[r2SCAN+U] weberite-type CrMgAg2F7 in Imma, No. 74 (remark: has imaginary modes): maximum imaginary frequency in the phonon spectrum (given as negative) = -16 1/cm, maximum phonon frequency = 626 1/cm, highest LO phonon frequency at Γ = 621 1/cm
[DFT-r2SCAN] TaCu2TlS4 in Ama2, No. 40 (remark: has imaginary modes): maximum imaginary frequency in the phonon spectrum (given as negative) = -25 1/cm, maximum phonon frequency = 436 1/cm, highest LO phonon frequency at Γ = 435 1/cm
[DFT-r2SCAN] Y3Ge6N11 in P4bm (remark: has imaginary modes): maximum imaginary frequency in the phonon spectrum (given as negative) = -153 1/cm, maximum phonon frequency = 1046 1/cm, highest LO phonon frequency at Γ = 1046 1/cm
[DFT-r2SCAN] AgGe2BO6 in C2/c (remark: has imaginary modes): maximum imaginary frequency in the phonon spectrum (given as negative) = -33 1/cm, maximum phonon frequency = 1098 1/cm, highest LO phonon frequency at Γ = 1098 1/cm